Calculated properties

At the r²SCAN level, YNi2Ga (#166) shows a phonon contribution to the basal-plane electrical resistivity at 300 K of 10.85 μΩ·cm, a 300 K lattice-scattering resistivity along c of 28.77 μΩ·cm, an EPC constant λ of 0.407 and an electronic MFP λe (T = 300 K) of 6.893 nm. At the r²SCAN level, TaNi4Al5 (#123) shows a phonon contribution to the basal-plane electrical resistivity at 300 K of 11.22 μΩ·cm, a 300 K lattice-scattering resistivity along c of 16.73 μΩ·cm, an EPC constant λ of 0.246 and an electronic MFP λe (T = 300 K) of 11.85 nm.